Calculated properties

monoclinic PdNi₃GeSi₃ (Pm, No. 6), biaxial ε_∥ = -1%, (100) plane / r²SCAN / volume: 12.9 Å³ per atom
Dion–Jacobson layered perovskite CsLaNb₂O₇, uniaxial strain ε = +1% along [100] / r²SCAN / hole mass (harmonic mean over directions): 1.592 m_e